DFT results

At the MACE-MPA-0 (machine-learned potential) level, Li2PbSb2O7 [I4/mmm] shows a bulk modulus B of 109 GPa.
According to SevenNet-l3i5 (machine-learned potential), YScTi2O7 [C2] has a bulk modulus B of 125 GPa.
According to EAM (force field), NiAg [P-6m2] has a bulk modulus B of 126 GPa.
At the PET-OMat-S (machine-learned potential) level, SnSi2Ge3 [Cc] shows a bulk modulus B of 61 GPa.